* Mg2C3 (magnesium sesquicarbide) (C2/m): HSE calculated smallest direct gap 3.113 eV
* 1T-vanadium diselenide, [1-100], [11-20] shear strain component = +4.5%: PBEsol+DMFT largest lasting moment of a d shell in the paramagnet 0.637 μB, largest instantaneous moment of a d shell 1.929 μB, mass enhancement of the quasiparticles 1.624